DFT results

We ran DFT (PBE) on Lu1 O3 Sc1 in I4/mcm (on the lattice of BiScO3) and found that its mean distance to the nearest neighbour is 2.156 Å and its mean distance from the Lu site to its 4 nearest neighbours is 2.417 Å.
We ran DFT (PBEsol) on cubic BaFeO3 in Pm-3m (+1% biaxial strain in the (001) plane, other dimensions held) and found that its mean distance to the nearest neighbour is 2.117 Å, its shortest distance from Fe to its first shell of neighbours is 1.945 Å and its longest distance from Fe to its first shell of neighbours is 1.965 Å.
When O4 Si1 Ti1 in F-43m (on the lattice of GeSiO4) is calculated with DFT (PBEsol), the mean distance to the nearest neighbour is 1.610 Å and the mean distance from the Ti site to its 4 nearest neighbours is 1.744 Å.
We ran DFT (PBE) on MgBiSbSe4 in C2/m (+2% uniaxial strain along [100], other dimensions held) and found that its mean distance to the nearest neighbour is 2.703 Å, its shortest distance from Se to its first shell of neighbours is 2.632 Å and its longest distance from Se to its first shell of neighbours is 3.199 Å.
When Mg2 O3 Zn1 in I4/mmm (+1.5% biaxial strain in the (001) plane, other dimensions held) is calculated with DFT (PBEsol), the mean distance to the nearest neighbour is 2.107 Å, the shortest distance from Mg to its first shell of neighbours is 2.095 Å and the longest distance from Mg to its first shell of neighbours is 2.151 Å.
When Sn4Ge3C in P-43m (+2.4% uniaxial strain along [111], other dimensions held) is calculated with DFT (PBEsol), the mean distance to the nearest neighbour is 2.426 Å, the shortest distance from Sn to its first shell of neighbours is 2.299 Å and the longest distance from Sn to its first shell of neighbours is 2.316 Å.
When a sheet of GeMoTe3 is calculated with DFT (PBEsol) (remark: not the ground state), the mean distance to the nearest neighbour is 2.601 Å, the height between the outermost atoms is 3.507 Å, the lattice constant a is 6.850 Å and the mean distance from the Mo site to its 6 nearest neighbours is 2.786 Å.
When Ge1 Sb1 Sc1 Te4 in R3m (+2% biaxial strain in the (0001) plane, other dimensions held) is calculated with r²SCAN+rVV10, the mean distance to the nearest neighbour is 2.918 Å, the shortest distance from Sb to its first shell of neighbours is 2.965 Å and the longest distance from Sb to its first shell of neighbours is 3.286 Å.
We ran DFT (PBE) on an ultrathin sheet of Ge1 Se4 Sn1 (+0.8% biaxial strain in its plane) and found that its mean distance to the nearest neighbour is 2.637 Å, its height between the outermost atoms is 3.123 Å, its shortest distance from Sn to its first shell of neighbours is 2.728 Å and its longest distance from Sn to its first shell of neighbours is 2.738 Å.
We ran r2SCAN meta-GGA on Mo3 Nb1 Ta1 Ti1 in Cmm2 (+2.25% shear strain between [001] and [010]) and found that its mean distance to the nearest neighbour is 2.723 Å, its shortest distance from Ta to its first shell of neighbours is 2.746 Å and its longest distance from Ta to its first shell of neighbours is 2.815 Å.
We ran r2SCAN meta-GGA on Nb2 Ta3 in I4/mmm (on the lattice of Nb2W3) and found that its mean distance to the nearest neighbour is 2.780 Å and its mean distance from the Ta site to its 8 nearest neighbours is 2.791 Å.
When PtAgSn2 in P-3m1 (on the lattice of PtCuSn2) is calculated with DFT (PBE), the mean distance to the nearest neighbour is 2.679 Å and the mean distance from the Ag site to its 8 nearest neighbours is 2.772 Å.
We ran rev-vdW-DF2 on Al1 Bi1 O3 in P4mm (on the lattice of BiRuO3) and found that its mean distance to the nearest neighbour is 2.047 Å and its mean distance from the Al site to its 6 nearest neighbours is 2.009 Å.
When PbBr2 in Cmce (+1% biaxial strain in the (001) plane, other dimensions held) is calculated with rev-vdW-DF2, the mean distance to the nearest neighbour is 3.058 Å, the shortest distance from Br to its first shell of neighbours is 3.058 Å and the longest distance from Br to its first shell of neighbours is 3.069 Å.
We ran DFT (PBE) on O6 Pb2 Ti1 Zr1 in P4/mmm (on the lattice of Ba2ZrTiO6) and found that its mean distance to the nearest neighbour is 2.202 Å and its mean distance from the Pb site to its 12 nearest neighbours is 2.921 Å.
We ran DFT (PBEsol) on As2 Hg1 Ru1 in R3m (on the lattice of PbRuAs2) and found that its mean distance to the nearest neighbour is 2.436 Å and its mean distance from the Hg site to its 4 nearest neighbours is 2.732 Å.
We ran DFT (PBEsol) on Hf1 Pt1 Si1 in Pnma (on the lattice of TiPtSi) and found that its mean distance to the nearest neighbour is 2.478 Å and its mean distance from the Hf site to its 15 nearest neighbours is 2.937 Å.
We ran r2SCAN meta-GGA on Br1 Cl1 Cs1 I1 Sn1 in P4/mmm (+2.4% uniaxial strain along [100], other dimensions held) and found that its mean distance to the nearest neighbour is 3.141 Å, its shortest distance from Sn to its first shell of neighbours is 2.719 Å and its longest distance from Sn to its first shell of neighbours is 3.121 Å.
We ran DFT (PBE) on an ultrathin sheet of Hf1 Se1 Te1 and found that its mean distance to the nearest neighbour is 2.750 Å, its height between the outermost atoms is 3.621 Å, its lattice constant a is 3.876 Å, its lattice constant b is 6.708 Å and its mean distance from the Hf site to its 8 nearest neighbours is 3.039 Å.
We ran DFT (PBE) on Al2AsSb in P-4m2 (+2% biaxial strain in the (001) plane, other dimensions held) and found that its mean distance to the nearest neighbour is 2.596 Å, its shortest distance from As to its first shell of neighbours is 2.564 Å and its longest distance from As to its first shell of neighbours is 2.564 Å.
We ran DFT (PBE) on Al2 As1 P1 in P-4m2 (on the lattice of Ga2PAs) and found that its mean distance to the nearest neighbour is 2.421 Å and its mean distance from the Al site to its 4 nearest neighbours is 2.436 Å.
We ran DFT (PBEsol) on Ge2 O1 P1 Sb1 in Cm (-2.25% biaxial strain in the (100) plane, other dimensions held) and found that its mean distance to the nearest neighbour is 2.087 Å, its shortest distance from P to its first shell of neighbours is 2.347 Å and its longest distance from P to its first shell of neighbours is 2.368 Å.
When Mo1 Se3 Te1 W1 in P3m1 (+1.6% biaxial strain in the (0001) plane, other dimensions held) is calculated with rev-vdW-DF2, the mean distance to the nearest neighbour is 2.590 Å, the shortest distance from W to its first shell of neighbours is 2.561 Å and the longest distance from W to its first shell of neighbours is 2.727 Å.
We ran DFT-LDA on K1 La1 O6 Ti2 in P4/mmm (+3% uniaxial strain along [100], other dimensions held) and found that its mean distance to the nearest neighbour is 2.090 Å, its shortest distance from K to its first shell of neighbours is 2.764 Å and its longest distance from K to its first shell of neighbours is 2.889 Å.